Relaxed structures from a DFT study of these cases:
- C on O's site with added H near the interface of amorphous HfO2 on amorphous InGaZnO4
- C on O's site near the interface of amorphous HfO2 on amorphous InGaZnO4

They can include metastable forms and reference structures, such as a clean host or a free molecule. Learned potentials proposed many of the starting structures, and made any amorphous part.

A periodic cell (CGa20HHf40In20O159Zn20, charge +7), relaxed in r2SCAN:
261
Lattice="11 0 0 0 11 0 0 0 26.3517" pbc="T T T"
O 8.737 6.96 0.037
O 10.694 4.691 0.106
O 6.017 8.319 0.194
O 5.346 10.986 0.408
O 4.441 5.757 0.63
H 9.973 4.626 0.745
O 3.343 8.092 0.831
Ga 1.325 4.24 0.91
Zn 5.297 1.924 1.01
In 9.449 2.197 0.963
C 9.213 7.201 1.165
O 10.465 7.569 1.277
Zn 6.285 6.766 1.381
O 7.741 9.724 1.617
O 0.838 10.144 1.598
In 1.898 0.996 1.803
In 4.912 9.415 1.815
In 9.799 9.892 1.796
O 0.726 2.775 1.913
O 6.976 5.04 1.865
Zn 7.293 0.489 2.204
O 3.7 2.07 2.202
O 1.577 5.455 2.207
O 8.487 7.138 2.225
O 6.704 2.28 2.357
In 3.481 6.461 2.491
O 9.341 0.872 2.647
O 3.249 10.409 2.619
O 9.264 3.689 2.686
Ga 0.459 6.859 2.757
O 5.285 7.601 2.86
Ga 8.447 5.315 3.008
Zn 5.903 3.834 3.119
O 1.821 7.892 3.152
O 5.866 10.659 3.41
Ga 1.772 9.68 3.545
Zn 4.272 0.684 3.707
Zn 3.122 3.128 3.672
O 4.329 4.706 3.666
In 0.141 3.845 3.779
O 10.251 5.954 3.783
O 10.188 9.25 3.827
O 1.219 0.535 3.96
Zn 8.264 2.379 4.041
O 7.7 5.959 4.59
In 10.232 0.3 4.673
O 1.865 3.936 4.843
In 9.122 7.707 4.78
O 3.554 6.866 4.894
In 5.697 7.268 4.871
Ga 6.844 10.345 4.921
O 6.754 3.284 4.975
O 7.275 8.613 5.083
O 8.185 0.639 5.232
O 3.728 1.757 5.219
O 10.172 2.599 5.153
O 2.47 9.623 5.285
In 3.512 4.963 5.745
Ga 7.175 4.766 5.981
In 2.062 0.59 6.123
Zn 5.377 2.112 6.104
Ga 2.991 8.104 6.139
O 5.904 0.099 6.304
O 5.605 5.671 6.314
O 0.077 10.63 6.484
O 9.851 7.544 6.668
O 4.79 8.417 6.714
Ga 10.651 3.07 6.93
Zn 0.337 8.739 7.048
Ga 7.755 0.978 7.141
O 1.802 7.44 7.331
O 8.289 4.862 7.416
O 0.025 4.784 7.461
Ga 4.89 10.099 7.511
O 1.012 1.907 7.563
O 6.489 2.281 7.646
O 9.22 2.153 7.742
O 3.21 4.533 7.694
Ga 9.682 6.077 7.728
O 3.159 10.692 7.729
Zn 5.591 6.964 7.834
O 8.519 10.542 7.991
Zn 1.656 5.644 8.246
In 10.427 0.402 8.463
O 7.282 7.231 8.706
O 0.602 9.546 8.899
In 7.823 3.446 8.975
O 5.83 10.416 9.015
Zn 2.017 2.284 9.168
O 4.554 6.411 9.331
In 7.614 9.177 9.27
Ga 2.399 9.999 9.318
Ga 4.19 4.523 9.385
O 10.325 6.684 9.4
Zn 5.508 1.386 9.46
O 3.948 2.654 9.518
O 3.705 8.891 9.949
O 6.125 4.444 10.085
O 2.388 5.451 10.164
Ga 10.914 8.372 10.187
O 2.146 0.484 10.293
O 7.21 1.908 10.25
O 10.112 0.954 10.413
O 9.037 3.985 10.606
In 6.388 6.574 10.601
Ga 3.197 7.168 10.611
O 9.281 9.075 10.645
Ga 9.659 5.701 10.838
O 1.376 2.772 10.953
O 1.453 7.969 11.115
O 6.518 8.77 11.092
Ga 4.954 9.839 11.092
O 5.077 0.66 11.296
In 8.34 0.631 11.375
Zn 0.652 0.629 11.583
In 3.408 1.83 11.567
Zn 6.778 3.331 11.714
Ga 1.732 4.412 11.678
O 8.221 6.453 11.671
O 4.598 6.751 11.932
O 3.58 3.931 12.047
O 0.004 5.189 11.967
In 9.849 3.242 12.474
In 8.609 8.467 12.602
O 0.28 9.967 12.586
O 4.208 9.38 12.727
O 7.934 2.179 12.888
Ga 4.514 5.2 12.892
Ga 1.084 8.356 12.996
O 8.155 10.532 13.084
O 10.785 1.583 13.227
O 6.267 4.556 13.199
O 2.684 1.027 13.34
O 2.034 6.688 13.449
O 10.424 7.485 13.377
Zn 5.519 8.194 13.378
O 1.27 3.941 13.601
Zn 7.834 5.842 13.742
O 7.227 7.645 13.874
Zn 10.255 10.736 13.967
O 9.399 4.605 14.061
Hf 0.251 5.727 14.131
Zn 3.324 10.319 14.096
Hf 1.454 2.134 14.443
Hf 7.479 1.004 14.633
O 4.275 5.456 14.723
O 1.897 8.862 14.734
O 5.703 2.275 15.041
Hf 3.038 7.096 15.223
O 4.743 8.183 15.239
Hf 5.76 4.247 15.339
O 0.7 0.35 15.546
O 9.001 10.908 15.474
O 6.107 10.861 15.665
O 8.472 2.408 15.761
O 2.905 2.593 15.848
O 7.375 5.308 15.846
O 1.686 5.639 15.847
O 0.149 2.842 15.961
O 10.236 6.046 15.95
O 3.414 10.694 16.032
Hf 9.246 4.295 16.248
Hf 4.541 1.272 16.446
Hf 10.053 1.206 16.606
Hf 5.865 9.07 16.615
Hf 1.411 9.769 16.636
O 7.603 8.217 16.777
O 2.493 7.852 17.11
O 10.894 8.326 17.092
O 5.421 4.277 17.288
Hf 0.658 6.456 17.403
Hf 1.801 3.372 17.45
O 10.923 4.355 17.71
O 5.17 7.39 17.824
O 10.509 10.658 17.887
O 5.904 1.435 17.984
Hf 6.789 6.096 17.967
Hf 9.098 8.895 17.953
O 8.36 4.638 18.092
O 3.539 2.264 18.233
O 2.314 10.265 18.337
O 9.432 2.071 18.37
O 5.182 9.882 18.479
O 2.172 5.149 18.559
O 8.037 10.505 18.569
O 1.109 1.998 18.695
Hf 3.65 8.46 18.872
Hf 5.322 3.176 19.015
O 8.163 7.291 19.015
O 10.623 6.147 19.298
Hf 9.83 3.905 19.361
Hf 6.362 0.199 19.643
Hf 2.607 0.881 19.594
O 5.918 5.258 19.602
O 1.764 7.748 19.608
Hf 9.685 0.493 19.662
O 10.052 8.92 19.977
O 6.935 2.489 20.109
Hf 1.387 5.753 20.309
O 4.626 1.208 20.354
O 4.357 7.566 20.611
O 3.009 9.898 20.559
O 0.483 0.196 20.697
O 4.22 3.741 20.658
Hf 9.273 7.054 20.664
O 0.508 4.016 20.772
O 9.632 2.301 20.887
O 8.833 4.993 20.868
Hf 0.989 9.095 20.88
O 8.175 0.07 20.986
Hf 4.705 5.58 21.306
O 2.348 1.964 21.403
O 5.986 9.916 21.424
Hf 7.615 3.537 21.651
O 0.214 7.117 21.7
Hf 0.442 2.262 21.837
O 2.635 5.875 21.887
O 7.853 7.888 21.9
Hf 4.182 9.204 22.09
Hf 4.252 2.241 22.185
O 6.52 5.239 22.191
Hf 7.722 9.942 22.534
O 2.153 8.673 22.568
O 6.284 2.337 22.845
O 4.077 0.119 22.864
O 4.269 4.24 23.083
O 9.805 9.292 23.101
Hf 1.681 6.904 23.323
O 5.034 7.628 23.3
O 0.824 0.826 23.435
O 8.672 3.262 23.364
Hf 6.895 6.794 23.407
O 8.727 0.525 23.726
O 0.449 3.393 23.663
O 8.708 6.074 23.963
O 3.54 2.134 24.27
O 0.086 6.277 24.38
O 7.634 8.575 24.378
Hf 10.427 10.771 24.428
O 6.352 10.994 24.359
Hf 7.46 1.973 24.52
Hf 9.887 4.512 24.457
Hf 9.737 7.876 24.607
O 3.024 6.174 24.681
Hf 4.311 0.187 24.841
Hf 1.552 2.049 24.886
O 0.592 8.89 24.864
O 3.719 9.282 24.904
Hf 4.173 4.298 25.01
O 5.917 5.75 24.996
Hf 4.442 7.364 25.503
O 5.711 2.977 25.715
O 8.537 3.535 25.824
O 10.845 1.376 25.868
O 2.371 3.673 25.94
O 9.401 9.632 25.911
O 2.467 0.502 26.04
Hf 7.277 9.937 25.962
O 7.908 0.983 26.336
Zn 6.884 4.511 26.33
In 1.96 9.353 26.322

A periodic cell (CGa20HHf40In20O159Zn20, charge +7), relaxed in r2SCAN:
261
Lattice="11 0 0 0 11 0 0 0 26.3517" pbc="T T T"
O 7.902 0.98 0.003
O 10.592 4.217 0.077
Zn 6.736 4.554 0.052
O 6.024 8.328 0.18
O 5.323 10.979 0.398
O 4.392 5.628 0.497
O 3.372 8.052 0.797
In 9.483 2.397 0.946
Ga 1.201 4.144 0.919
Zn 5.243 1.914 1.028
C 9.327 7.152 1.099
O 10.586 7.429 1.188
Zn 6.596 7.003 1.473
O 7.742 9.709 1.603
O 0.842 10.083 1.565
In 1.884 0.937 1.823
In 4.888 9.419 1.807
In 9.798 9.942 1.778
O 6.977 5.142 1.893
O 0.767 2.723 2.046
Zn 7.32 0.538 2.112
O 1.608 5.446 2.089
O 3.675 2.025 2.217
O 8.604 7.147 2.179
O 6.671 2.319 2.339
In 3.537 6.395 2.369
O 9.347 0.905 2.588
Ga 0.519 6.797 2.746
O 3.239 10.367 2.659
O 9.212 3.636 2.808
O 5.3 7.59 2.827
Ga 8.496 5.31 3.003
Zn 5.914 3.884 3.112
O 1.866 7.847 3.137
O 5.881 10.694 3.359
Zn 3.089 3.138 3.634
O 4.31 4.715 3.619
Ga 1.755 9.619 3.573
Zn 4.269 0.681 3.712
In 0.12 3.81 3.839
O 10.286 5.929 3.774
O 10.207 9.255 3.799
O 1.215 0.48 3.959
Zn 8.185 2.353 4.013
O 7.734 5.979 4.576
In 10.226 0.32 4.656
O 1.879 3.975 4.83
In 9.145 7.721 4.77
O 3.58 6.874 4.909
In 5.696 7.284 4.856
Ga 6.84 10.362 4.875
O 6.719 3.303 4.98
O 7.283 8.629 5.024
O 8.176 0.657 5.209
O 3.704 1.75 5.221
O 10.217 2.548 5.211
O 2.401 9.575 5.332
In 3.531 4.966 5.724
Ga 7.194 4.784 5.965
In 2.046 0.574 6.125
Zn 5.354 2.122 6.105
Ga 3.006 8.079 6.169
O 5.904 0.102 6.275
O 5.625 5.686 6.298
O 0.052 10.633 6.48
O 9.879 7.537 6.654
O 4.806 8.43 6.716
Ga 10.66 3.047 6.97
Zn 0.364 8.743 7.031
Ga 7.747 0.978 7.128
O 8.302 4.865 7.407
O 1.814 7.428 7.366
O 0.039 4.768 7.477
Ga 4.899 10.114 7.499
O 1.015 1.882 7.598
O 6.478 2.275 7.644
O 3.239 4.524 7.679
Ga 9.704 6.071 7.718
O 3.166 10.699 7.731
O 9.206 2.148 7.762
Zn 5.597 6.965 7.825
O 8.508 10.537 7.973
Zn 1.678 5.624 8.24
In 10.414 0.385 8.462
O 7.28 7.236 8.709
O 0.611 9.546 8.896
In 7.817 3.449 8.967
O 5.832 10.426 9.009
Zn 2.027 2.263 9.188
O 4.551 6.417 9.321
In 7.611 9.183 9.268
Ga 2.408 10 9.317
Ga 4.199 4.522 9.372
O 10.32 6.681 9.397
Zn 5.506 1.384 9.464
O 3.95 2.655 9.537
O 3.708 8.892 9.959
O 6.123 4.452 10.077
O 2.4 5.435 10.165
Ga 10.918 8.364 10.175
O 2.164 0.474 10.314
O 7.201 1.922 10.256
O 10.105 0.944 10.414
O 9.024 3.987 10.612
In 6.384 6.581 10.596
Ga 3.197 7.164 10.602
O 9.287 9.071 10.637
Ga 9.655 5.702 10.835
O 1.374 2.758 10.971
O 1.452 7.96 11.113
O 6.52 8.777 11.097
Ga 4.949 9.836 11.106
O 5.088 0.655 11.308
In 8.329 0.641 11.376
Zn 0.65 0.631 11.58
In 3.42 1.826 11.585
Zn 6.785 3.347 11.712
Ga 1.733 4.405 11.678
O 8.216 6.455 11.672
O 4.597 6.751 11.928
O 0.004 5.19 11.962
O 3.572 3.924 12.077
In 9.85 3.246 12.474
In 8.603 8.47 12.591
O 0.292 9.976 12.596
O 4.204 9.378 12.743
O 7.932 2.186 12.893
Ga 4.51 5.205 12.895
Ga 1.085 8.359 12.993
O 8.161 10.538 13.085
O 10.78 1.585 13.232
O 6.265 4.563 13.203
O 2.693 1.029 13.359
O 10.422 7.488 13.368
Zn 5.518 8.195 13.39
O 2.034 6.697 13.46
O 1.259 3.946 13.607
Zn 7.831 5.849 13.736
O 7.229 7.654 13.879
Zn 10.241 10.738 13.961
O 9.396 4.613 14.06
Hf 0.249 5.734 14.127
Zn 3.319 10.317 14.113
Hf 1.447 2.136 14.441
Hf 7.475 1.016 14.635
O 4.277 5.471 14.727
O 1.89 8.864 14.749
O 5.702 2.288 15.047
Hf 3.033 7.104 15.236
Hf 5.759 4.26 15.344
O 4.737 8.194 15.253
O 8.997 10.923 15.475
O 0.695 0.36 15.557
O 6.101 10.871 15.668
O 8.469 2.42 15.765
O 2.902 2.6 15.845
O 7.374 5.319 15.845
O 1.686 5.641 15.857
O 10.236 6.06 15.945
O 0.146 2.855 15.964
O 3.405 10.698 16.054
Hf 9.241 4.309 16.244
Hf 4.536 1.282 16.446
Hf 10.05 1.217 16.606
Hf 5.859 9.083 16.627
Hf 1.399 9.776 16.645
O 7.595 8.217 16.805
O 2.477 7.854 17.13
O 10.879 8.333 17.11
O 5.424 4.301 17.297
Hf 1.795 3.384 17.437
Hf 0.648 6.465 17.402
O 10.921 4.38 17.711
O 5.163 7.407 17.836
O 10.488 10.668 17.898
O 5.893 1.457 17.983
Hf 6.785 6.111 17.974
Hf 9.09 8.897 17.98
O 8.364 4.659 18.091
O 3.532 2.289 18.232
O 9.424 2.09 18.369
O 2.279 10.266 18.359
O 5.165 9.906 18.48
O 2.178 5.155 18.561
O 8.028 10.511 18.59
O 1.101 2.007 18.674
Hf 3.643 8.477 18.884
Hf 5.309 3.2 19.026
O 8.167 7.291 19.04
O 10.644 6.163 19.334
Hf 9.829 3.922 19.36
Hf 6.351 0.231 19.645
Hf 2.604 0.906 19.592
O 5.921 5.277 19.614
Hf 9.673 0.519 19.659
O 1.756 7.758 19.66
O 10.066 8.904 20.004
O 6.928 2.489 20.102
Hf 1.41 5.742 20.301
O 4.615 1.245 20.352
O 4.368 7.59 20.612
O 3.023 9.926 20.56
O 0.476 0.216 20.686
O 4.206 3.78 20.669
Hf 9.266 7.041 20.692
O 0.513 4.025 20.772
O 9.622 2.323 20.888
O 8.822 4.985 20.861
Hf 0.99 9.151 20.874
O 8.176 0.102 20.999
Hf 4.734 5.604 21.332
O 2.329 1.981 21.393
O 5.99 9.94 21.407
Hf 7.637 3.498 21.657
O 0.171 7.074 21.841
Hf 0.43 2.284 21.852
O 2.66 5.929 21.877
O 7.852 7.904 21.9
Hf 4.209 9.223 22.086
Hf 4.226 2.279 22.2
O 6.554 5.217 22.204
O 2.167 8.716 22.546
Hf 7.718 9.955 22.528
O 6.256 2.348 22.838
O 4.073 0.134 22.854
O 4.257 4.267 23.105
O 9.804 9.334 23.078
Hf 1.706 6.969 23.268
O 5.076 7.603 23.262
O 0.795 0.838 23.431
O 8.672 3.185 23.372
Hf 6.941 6.761 23.415
O 0.411 3.397 23.669
O 8.681 0.515 23.762
O 8.856 6.104 23.88
O 3.474 2.134 24.248
O 7.651 8.574 24.376
Hf 10.395 10.818 24.436
O 6.317 10.988 24.358
Hf 7.386 1.982 24.55
Hf 9.801 4.411 24.556
Hf 9.722 7.933 24.572
O 0.182 6.213 24.66
O 2.971 6.22 24.671
Hf 4.274 0.187 24.834
O 0.606 8.82 24.822
Hf 1.503 2.068 24.912
O 3.731 9.261 24.867
O 5.964 5.783 24.982
Hf 4.108 4.278 25.058
H 0.708 6.172 25.472
Hf 4.484 7.325 25.477
O 5.616 2.952 25.723
O 8.304 3.53 25.773
O 10.825 1.325 25.886
O 9.415 9.609 25.897
O 2.448 0.479 26.032
O 2.36 3.633 25.984
Hf 7.274 9.96 25.95
O 8.787 6.944 26.344
In 1.972 9.321 26.291

A periodic cell (CGa20HHf40In20O159Zn20, charge +5), relaxed in r2SCAN:
261
Lattice="11 0 0 0 11 0 0 0 26.3517" pbc="T T T"
O 7.859 0.967 0.112
O 9.854 6.929 0.127
In 1.525 8.216 0.125
O 6.038 8.273 0.227
O 4.158 5.642 0.339
O 5.25 10.932 0.357
C 10.995 6.677 0.597
O 3.467 8.217 0.746
In 9.643 2.234 0.918
Zn 5.102 1.822 1.013
Ga 1.298 4.064 1.079
H 7.116 2.987 1.244
O 0.043 5.687 1.42
O 0.765 9.696 1.617
In 1.952 0.578 1.655
O 7.513 5.493 1.684
O 7.626 9.689 1.664
O 0.775 2.332 1.792
Zn 7.043 7.507 1.828
In 9.668 9.376 1.833
In 4.788 9.52 1.85
O 6.645 2.67 2.035
Zn 7.364 0.622 2.117
In 3.634 6.441 2.177
O 3.667 1.839 2.3
O 8.895 7.474 2.548
O 9.554 3.696 2.627
Ga 9.324 5.573 2.554
O 9.198 0.975 2.781
O 2.021 4.569 2.759
O 5.266 7.733 2.887
O 3.038 10.207 2.92
Zn 6.498 4.478 3.046
O 1.839 7.316 2.992
O 5.836 10.964 3.197
Zn 3.7 3.488 3.261
O 4.723 5.104 3.436
Ga 1.472 9.096 3.455
In 0.538 2.887 3.791
Zn 4.042 0.674 3.924
O 10.43 9.283 3.895
Zn 8.496 2.632 3.954
Ga 1.247 5.83 4.125
O 10.409 5.956 4.126
O 1.177 0.861 4.218
O 7.523 5.974 4.573
In 10.04 0.219 4.686
In 9.06 7.625 4.692
O 6.898 3.301 4.804
In 5.652 7.072 4.814
Ga 6.586 10.348 4.782
O 7.117 8.643 5.014
O 3.89 2.595 5.1
O 10.038 2.439 5.199
O 2.746 6.268 5.239
O 1.247 4.072 5.341
O 1.924 9.21 5.29
O 7.969 0.445 5.389
O 5.032 0.042 5.662
Zn 5.588 2.125 5.865
Ga 7.122 4.767 5.924
In 3.317 4.405 6.065
In 1.752 0.281 6.162
Ga 2.674 7.816 6.241
O 5.388 5.461 6.306
O 4.529 8.171 6.51
O 10.783 10.655 6.578
O 9.652 7.58 6.685
Ga 10.802 3.224 6.767
Zn 0.091 8.779 7.13
Ga 8.004 0.973 7.179
Ga 4.639 9.967 7.163
O 8.155 4.87 7.415
O 1.036 1.91 7.498
O 6.573 2.118 7.5
O 10.87 4.818 7.708
O 1.629 7.556 7.694
O 2.935 10.449 7.669
O 9.339 2.247 7.756
Ga 9.516 6.115 7.759
Zn 5.416 6.81 7.785
O 2.946 4.405 8.076
O 5.917 10.364 8.341
O 8.616 10.716 8.35
Zn 1.467 5.739 8.453
O 7.146 7.212 8.587
In 10.529 0.64 8.668
Zn 2.191 2.669 8.836
In 7.857 3.374 8.922
O 0.408 9.646 8.945
In 7.523 9.159 9.115
Zn 5.62 1.158 9.217
O 4.127 2.468 9.339
O 4.498 6.242 9.372
Ga 2.256 9.803 9.37
O 10.154 6.774 9.464
Ga 4.36 4.339 9.605
O 3.724 8.805 9.874
O 6.244 4.413 10.056
O 7.202 1.821 10.213
Ga 10.758 8.449 10.226
O 2.063 5.739 10.322
O 2.067 0.282 10.377
In 6.404 6.588 10.537
O 10.08 1.172 10.648
O 8.932 3.98 10.621
Ga 3.191 7.154 10.62
O 1.562 2.798 10.686
O 9.129 9.189 10.705
Ga 9.633 5.665 10.872
O 6.44 8.781 10.921
O 5.065 0.479 11.02
O 1.41 8.254 11.065
Ga 4.849 9.705 11.132
In 8.261 0.453 11.35
In 3.4 1.689 11.291
Zn 0.634 0.491 11.636
O 3.788 4.021 11.551
Ga 1.755 4.39 11.554
Zn 6.874 3.277 11.672
O 8.2 6.479 11.653
O 4.638 6.774 11.917
O 10.958 4.991 11.953
In 9.845 3.073 12.342
In 8.674 8.492 12.702
O 0.061 9.913 12.662
Ga 4.558 5.152 12.768
O 4.189 9.318 12.781
O 7.987 2.101 12.882
Ga 1.059 8.373 12.972
O 0.017 1.633 13.231
O 6.268 4.482 13.157
O 8.06 10.506 13.169
O 2.917 1.077 13.253
O 10.446 7.371 13.273
O 1.63 3.997 13.44
O 2.007 6.733 13.381
Zn 5.542 8.137 13.403
Zn 7.84 5.767 13.631
O 7.248 7.581 13.844
O 9.431 4.547 13.998
Hf 0.29 5.639 14.048
Zn 3.378 10.356 14.136
Zn 10.438 10.851 14.134
Hf 1.688 2.215 14.35
O 4.238 5.447 14.574
Hf 7.616 1.013 14.69
O 1.911 8.907 14.683
O 5.872 2.321 15.09
Hf 3.029 7.11 15.147
O 4.757 8.15 15.235
Hf 5.7 4.275 15.338
O 0.878 0.395 15.548
O 9.175 0.016 15.56
O 6.181 10.912 15.672
O 8.684 2.455 15.791
O 3.136 2.691 15.779
O 0.409 2.929 15.808
O 7.338 5.308 15.769
O 1.728 5.609 15.794
O 10.29 6.072 15.851
O 3.538 10.685 16.073
Hf 9.191 4.396 16.183
Hf 4.654 1.304 16.451
O 7.626 8.459 16.631
Hf 5.825 9.128 16.61
Hf 1.422 9.752 16.639
Hf 10.303 1.366 16.695
O 2.5 7.85 17.035
O 10.9 8.342 17.048
Hf 1.871 3.432 17.333
O 5.414 4.316 17.308
Hf 0.676 6.464 17.348
O 10.884 4.311 17.631
O 5.2 7.434 17.826
Hf 9.084 9.004 17.857
O 10.506 10.682 17.873
O 5.907 1.476 18.016
O 8.33 4.678 18.056
Hf 6.708 6.056 18.052
O 3.534 2.341 18.241
O 1.128 1.861 18.293
O 9.459 2.076 18.428
O 2.27 10.206 18.364
O 2.146 5.187 18.498
O 5.182 9.918 18.5
O 8.005 10.555 18.612
O 8.137 7.364 18.907
Hf 3.675 8.471 18.906
Hf 5.28 3.212 19.087
O 10.615 6.143 19.21
Hf 9.806 3.939 19.333
Hf 2.598 0.907 19.54
O 1.772 7.742 19.51
Hf 6.325 0.218 19.704
Hf 9.619 0.485 19.686
O 5.876 5.29 19.651
O 10.011 9.013 19.912
O 6.921 2.509 20.108
O 4.615 1.282 20.329
Hf 1.367 5.766 20.276
O 3.07 9.944 20.536
O 0.49 0.259 20.602
O 0.526 3.982 20.617
Hf 9.266 7.101 20.554
O 4.298 7.567 20.613
O 4.167 3.819 20.717
Hf 1.003 9.152 20.717
O 8.828 5.025 20.849
O 9.593 2.333 20.927
O 8.109 0.126 21.043
O 2.32 1.999 21.283
Hf 4.62 5.649 21.461
O 0.174 7.223 21.513
O 5.969 9.866 21.497
Hf 7.66 3.48 21.669
Hf 0.44 2.252 21.837
O 2.525 5.949 21.927
O 7.972 7.752 21.984
Hf 4.184 2.324 22.228
O 6.53 5.152 22.177
Hf 4.14 9.255 22.208
O 2.032 8.807 22.466
Hf 7.703 10.027 22.644
O 4.046 0.245 22.796
O 6.256 2.391 22.853
O 4.974 7.326 23.118
O 9.686 9.32 23.078
O 4.192 4.351 23.187
Hf 6.88 6.695 23.345
Hf 1.484 7.066 23.261
O 0.752 0.879 23.447
O 8.676 3.244 23.412
O 0.462 3.419 23.525
O 8.717 0.512 23.854
O 10.8 6.223 24.02
O 3.341 2.205 24.18
O 7.462 8.578 24.341
O 6.342 0.067 24.361
Hf 10.492 10.7 24.447
Hf 9.908 4.417 24.507
O 8.411 6.003 24.536
Hf 9.524 7.867 24.545
O 4.086 9.277 24.474
Hf 7.4 1.988 24.605
Hf 4.201 0.231 24.806
O 0.467 8.762 24.751
O 2.614 6.866 24.87
Hf 1.39 2.19 25.022
O 5.84 5.731 24.974
Hf 4.258 4.136 25.154
Hf 4.513 7.379 25.396
O 5.594 2.711 25.658
O 10.831 1.061 25.918
O 8.4 3.499 25.881
O 9.275 9.494 25.925
O 2.499 0.566 25.98
O 0.017 3.694 26.045
Hf 7.18 9.955 25.962
O 2.543 3.58 26.165
Zn 7.306 5.15 26.154
